Calculations on Fe3Pt2Co3 intermetallic (P-4m2) with r²SCAN yield a volume of 12.6 Å^3/atom. With rev-vdW-DF2, we obtain for V2HfSSe5 (P3m1) (in the unit cell of HfZr2SSe5) a magnetization M of 0.25 μB/atom.